Simulation summary

[GGA-PBEsol] NbTaLi₂Se₆ (R3): mean electron effective mass = 0.63 m_e
[r2SCAN meta-GGA] TeMoO₆ (P4/mbm) (remark: doubtful): mean electron effective mass = 0.21 m_e
[DFT-LDA] tungsten sulfoselenide (P6̄m2), -2.4% (0001) biaxial strain: mean electron effective mass = 0.47 m_e
[GGA-PBEsol] SnTiPb₂O₆ (Pmm2): mean electron effective mass = 0.60 m_e
[GGA-PBE] yttrium niobate (P4̄m2) (remark: doubtful): mean electron effective mass = 0.63 m_e
[WC] PdNa₂C₂ (P3̄m1), under biaxial strain of +2.4% in the (0001) plane, other dimensions fixed: mean electron effective mass = 0.23 m_e
[BLYP] ZnNaP (P6₃mc): mean electron effective mass = 0.08 m_e
[GGA-PBEsol] InScAl4N6 (Cm): mean electron effective mass = 0.29 m_e
[r2SCAN+D3(BJ)] Al₂InSc₃N₆ (Cm), -1.5% (001) biaxial strain: mean electron effective mass = 0.49 m_e
[GGA-PBE] cubic perovskite barium titanate, at a pressure of 6 GPa (remark: doubtful: the differences between the cells may be largely numerical noise or rounding): mean electron effective mass = 0.58 m_e; vs lab value: BaTiO3 (P4mm): electron mass = 6.5 m_e (n-type)
[GGA-PBEsol] ordered In₀.₇₅Al₀.₂₅P (R3m), at the lattice parameters of In₃AlAs₄: mean electron effective mass = 0.04 m_e
[rev-vdW-DF2] Na₃HF₂ (C2/m), ε = +1.6% along [100], all other strain components zero: mean electron effective mass = 1.02 m_e
[DFT-LDA] yttrium orthoaluminate (R32), -2% [0001] uniaxial strain: mean electron effective mass = 0.49 m_e
[GGA-PBEsol] B₃PSb₂ (P3m1), under biaxial strain of +2% in the (0001) plane, other dimensions fixed: mean electron effective mass = 0.37 m_e
[TASK] Sn2HfZrO6 (R3m): mean electron effective mass = 0.44 m_e
[GGA-PBEsol] PbHfLaKO₆ (F4̄3m): mean electron effective mass = 0.43 m_e
[GGA-PBEsol] Na₄H₃F (Pm3̄m), +1% [110] uniaxial strain: mean electron effective mass = 0.46 m_e
[GGA-PBEsol] aluminum tantalate (C2/c), under biaxial strain of +2.25% in the (001) plane, other dimensions fixed (remark: doubtful): mean electron effective mass = 2.65 m_e
[GFN1-xTB (tight binding)] TiZrPtS₆, 2D sheet, biaxially strained in plane by +0.75% (remark: doubtful): mean electron effective mass = 3.57 m_e
[PBE+D3(BJ)] InCuCl₄ (P2/m): mean electron effective mass = 0.56 m_e
[DFT-LDA] ordered In₀.₅Al₁.₅O₃ (R3): mean electron effective mass = 0.37 m_e
[GGA-PBE] bismuth selenochloride (Pnma), shear strain of +2.25% between the [010] and [001] directions: mean electron effective mass = 0.33 m_e
[rSCAN] LuAP (R3c), +1.6% (0001) biaxial strain: mean electron effective mass = 0.40 m_e
[GGA-PBEsol] AlGa₂N₃ (Cmc2₁), -0.8% (001) biaxial strain: mean electron effective mass = 0.23 m_e